Simulation summary

crystal, space group, method, remark, ΔE_mix vs. P63/mmc CoTe and P63/mmc FeTe [meV atom⁻¹], Poisson's ratio from the Hill-averaged bulk and shear moduli, polycrystalline longitudinal sound velocity [km/s], transverse elastic wave velocity in the polycrystal [km/s], Debye temperature (elastic) [K]
Fe5CoTe6, R-3, GGA-PBEsol, doubtful, 4.445, 0.262, 4.524, 2.569, 329.7